Simulation summary

Within r2SCAN, Y3Ni13B2 (space group P6/mmm) is found to have a computed energy gap of 0.00 eV.

MnPF (space group No. 2) was studied in HSE06, where its computed E_g^dir equals 1.15 eV.

Sr2AgO2F (space group No. 166) was studied in r2SCAN, where its pressure coefficient of the band gap dE_g/dP equals 50.3 meV/GPa, its computed derivative of the band gap with respect to ln V equals -2.98 eV, its computed logarithmic volume derivative of the minimum direct bandgap equals -3.84 eV and its bulk modulus B equals 59.3 GPa.

C7H5FN3S4 (space group P-421m) was studied in r2SCAN+rVV10, where its net spin moment equals 0.05 μB per atom.

In2SbTe (space group No. 123) was studied in r2SCAN+rVV10, where its density of states at the Fermi energy equals 0.30 per eV per atom.

intermetallic V3Cr2Au (space group No. 123) was studied in r2SCAN, where its avg. Bader charge (V) equals 0.64 e, its avg. Bader charge (Cr) equals -0.35 e and its avg. Bader charge (Au) equals -1.21 e.

Within r2SCAN+U+rVV10, CuF2·2H2O (space group No. 12) is found to have a computed energy gap of 3.38 eV.

La2RhPdAu (space group P21/m) was studied in r2SCAN, where its formation energy equals -0.76 eV per atom.